Task: estimate the r2SCAN on HSE06 geometries result for Rh_Hf in monoclinic hafnium(IV) oxide [P21/c] (charge +1, spin 1, about C1 symmetry, nucleus: O with 1 Rh at 2.03 Å and 3 Hf at 2.17 to 2.30 Å, 2.03 Å from the atom with the most spin).
Answer: quadrupolar coupling constant χ of oxygen-17 -4.25 MHz and Voronoi spin population of the atom 0.048 electrons